Computed values

1. Sc2SeS [P63/mmc]: DFT (PBEsol) enthalpy of formation -1.92 eV/atom
2. LiNi3B2 [P6_222, hexagonal]: r2SCAN meta-GGA enthalpy of formation -0.35 eV/atom
3. ReRuOsB6 [Ama2, orthorhombic]: HSE06 hybrid DFT enthalpy of formation -0.40 eV/atom
4. CdGa4Sb4Se [R3m]: HSE06+D3 enthalpy of formation -0.28 eV/atom
5. Zn3Ta2N3 [R-3m, rhombohedral]: r2SCAN meta-GGA enthalpy of formation -0.67 eV/atom
6. FeGeSi [Cmce]: r2SCAN meta-GGA enthalpy of formation 0.00 eV/atom
7. Nb3MoC4 [Cmmm, orthorhombic]: r2SCAN meta-GGA enthalpy of formation -0.44 eV/atom
8. NiHfO3 [R3c, rhombohedral]: r²SCAN+U enthalpy of formation -2.77 eV/atom
9. Li2HfTa2Ir3Ga2As [Imm2, orthorhombic]: HSE06 hybrid DFT enthalpy of formation -0.80 eV/atom
10. InCrO3 [R-3]: r2SCAN meta-GGA enthalpy of formation -2.09 eV/atom
11. AcAs [Fm-3m, cubic]: r2SCAN meta-GGA enthalpy of formation -1.78 eV/atom
12. Na4Ca(CN2)3 [Im-3m, cubic]: r2SCAN meta-GGA enthalpy of formation -0.73 eV/atom
13. Na3Li3Lu4O9 [P2/m]: HSE06 hybrid DFT enthalpy of formation -2.73 eV/atom
14. BaPt3Zn2 [Cmcm]: optB86b-vdW enthalpy of formation -0.58 eV/atom
15. MgInGaTe2Se2 [C2, monoclinic]: r²SCAN+rVV10 enthalpy of formation -0.74 eV/atom
16. stannite-type Ag2ZnSnS4: r2SCAN meta-GGA enthalpy of formation -0.48 eV/atom
17. NaSrHgBi [P4_2/mmc, tetragonal]: r²SCAN+rVV10 enthalpy of formation -0.69 eV/atom
18. RuC2O2F2 [Cmce, orthorhombic]: optB86b-vdW enthalpy of formation -1.02 eV/atom
19. NaTaSi2N4 [P63/mmc]: r2SCAN meta-GGA enthalpy of formation -1.03 eV/atom
20. V2Al2C [R-3m, rhombohedral]: r2SCAN meta-GGA enthalpy of formation -0.46 eV/atom
21. MgTiMoO6 [P2_12_12, orthorhombic]: r²SCANh enthalpy of formation -2.73 eV/atom
22. PbBi4Se [P3m1]: r²SCAN+rVV10 enthalpy of formation -0.16 eV/atom
23. Ra2CuO3 [Immm, orthorhombic]: r²SCAN+U enthalpy of formation -2.08 eV/atom
24. La3MnON4 [I4/mcm]: r²SCAN+U enthalpy of formation -1.60 eV/atom
25. CsNaCaI3Br [Pnma]: r2SCAN meta-GGA enthalpy of formation -1.82 eV/atom
26. rock-salt InN [Fm-3m, cubic]: HSE06 hybrid DFT enthalpy of formation 0.28 eV/atom [experiment: InN (wurtzite, P63mc): formation enthalpy = -21 kJ/mol (298 K)]
27. Cs2Cl [P4/nmm, tetragonal]: vdW-DF3-opt2 enthalpy of formation -1.40 eV/atom
28. LiAgAl2S4 [I-4, tetragonal]: HSE06+D3 enthalpy of formation -1.17 eV/atom
29. SrCN2 [Pnnm, orthorhombic]: r²SCAN+rVV10 enthalpy of formation -1.01 eV/atom [experiment: SrCN2 (phase not stated): formation enthalpy = -72.5 kcal/mol (298 K)]
30. Rb4Cu3MgF12 [Im-3]: r2SCAN meta-GGA enthalpy of formation -2.65 eV/atom
31. Cu4AlSi [P2_1/m, monoclinic]: r2SCAN meta-GGA enthalpy of formation -0.12 eV/atom
32. K3Ca2Mo2O8(AsO4) [C2/c, monoclinic]: r2SCAN meta-GGA enthalpy of formation -2.42 eV/atom